Si(100)-(2×1)-H with singly H-terminated dimer atoms, reaction Si-H* + VOCl3 → Si-VOCl2* + HCl (ligand exchange on a hydrogen-ended surface), 1.18 nm² slab cell | r2SCAN+rVV10 | length of the new V-Si bond in the product 2.48 Å